Computed values

Crystal; Space group; System; measured; Theory; Result
Sc2InGaO6; P-3m1; -1% uniaxial strain along [0001]; -; HSE06; calculated bandgap energy 3.75 eV
MgTaIr2; P4/mmm; -; -; PBEsol; "electronic DOS in a window of about ±0.2 eV centered on the Fermi energy 0.562 states/eV per atom; mean magnitude of the group velocity on the Fermi surface 5.852 10⁵ m/s; Hill shear modulus 88.31 GPa; Young's modulus (Voigt–Reuss–Hill average) 227.1 GPa; elastic stiffness c11 299.8 GPa; elastic stiffness c12 122.4 GPa"
Heusler Co2FeSi; -; +0.75% (001) biaxial strain; -; PET-OMat-S (machine-learned potential); lowest zone-center optical phonon frequency (negative if imaginary) 204.8 cm⁻¹
Ti2AlC MAX phase; P63/mmc; -; resistivity 23 μΩ cm (300 K), resistivity 39 μΩ cm (300 K); r2SCAN; "ab-plane electron-phonon resistivity at 300 K 8.377 μΩ cm; 300 K lattice-scattering resistivity along c 32.77 μΩ cm; electron-phonon mass enhancement parameter λ 0.161; electron MFP at 300 K 15.70 nm"